Calculated properties

1. a-SiO2 with 4.1 surface OH sites per nm², loss peak (mostly the O-H stretch of OH bonded to Si; the lower in wavenumber of 2 such) in the infrared difference spectrum (after less before, reacting groups only, field normal to the surface, 20 cm-1 line width) of the step O-H* + SiMe3(OEt) → O-SiMe2(OEt)* + CH4, simulation cell of 1.5 nm²: r2SCAN+rVV10 (remark: not checked against measurements; one small patch, and a learned potential made the glass; the product may have lower forms) per-cell reduction in infrared intensity IIR, from peak height as a single-line equivalent 5.0 km/mol